According to DFT-HSE06, Mn4 Os1 Si1 (P2/m) has an average DOS within approximately ±0.4 eV of the Fermi level of 0.557 states/eV per atom, a DOS spin polarization near EF of -29.21 % and a largest local spin magnetic moment μ_spin of 3.811 μ_B. According to DFT-r2SCAN, N replacing O in Ca1 Cu6 O8 (Fm-3m) (1 in every 32 substituted) has an average DOS within approximately ±0.4 eV of the Fermi level of 0.445 states/eV per atom. According to vdW-DF-C09, neutral antisite Ta on the Te sublattice (next to 3 Ta) in Hf1 S2 Ta1 Te2 (P3m1) (24-atom simulation cell) has an average DOS within approximately ±0.4 eV of the Fermi level of 0.420 states/eV per atom. According to DFT-r2SCAN, Si replacing As in As1 Cu1 Pd5 (P4/mmm) (1 in every 4 substituted) has an average DOS within approximately ±0.4 eV of the Fermi level of 0.552 states/eV per atom. At the DFT-HSE06 level, In substituting for Al (site 1 of 3) in Pt2NiAl3 (R3m) (1 in 12) shows an average DOS within approximately ±0.4 eV of the Fermi level of 0.362 states/eV per atom. At the DFT-PBEsol level, As1 Hf2 Ni1 (P21/m) shows an average DOS within approximately ±0.4 eV of the Fermi level of 0.664 states/eV per atom. According to DFT-PBEsol, a neutral As vacancy in CaCuAs (P-6m2) (24-atom cell) has an average DOS within approximately ±0.4 eV of the Fermi level of 0.300 states/eV per atom. According to DFT-r2SCAN, Pt5 Ta3 (Cmmm) has an average DOS within approximately ±0.4 eV of the Fermi level of 0.628 states/eV per atom. At the DFT-r2SCAN level, Al1 La1 Ni1 Pt1 (R3m) shows an average DOS within approximately ±0.4 eV of the Fermi level of 0.556 states/eV per atom. According to HISS, Cu5 Ru1 Ti6 (Cmm2) has an average DOS within approximately ±0.4 eV of the Fermi level of 0.494 states/eV per atom. At the DFT-PBEsol level, Tl replacing Sn in ordered Sn0.125Ge0.875 (C2/m) (1 in every 4 substituted) shows an average DOS within approximately ±0.4 eV of the Fermi level of 0.137 states/eV per atom. At the DFT-r2SCAN level, Cd replacing Sn (9-fold site) in Ba3 In2 Sn3 (Cmcm) (Cd doping level: 16.7%) shows an average DOS within approximately ±0.4 eV of the Fermi level of 0.390 states/eV per atom.